* low-density a-InGaZnO4 (ρ = 4.75 g/cm³), Zn atom (neighbours O at 1.98, 2.00, 2.02 and 2.02 Å; nearest metal Zn at 2.78 Å; 5.06 Å from the defect) at an O vacancy (charge +1; the missing O was bonded to 1 In, 1 Ga and 1 Zn; nearest metals In at 1.8 Å, Zn at 2.0 Å, Ga at 2.8 Å, In at 3.6 Å and Zn at 4.0 Å): r2SCAN (remark: not checked against measurements; a learned potential made the glass; the isotropic part lacks core polarization; this form is never the stable one in HSE06) isotropic ⁶⁷Zn hyperfine coupling 3.9 MHz, principal ⁶⁷Zn hyperfine value (smallest in size) 2.9 MHz, principal ⁶⁷Zn hyperfine value (middle in size) 3.2 MHz, principal ⁶⁷Zn hyperfine value (largest in size) 5.7 MHz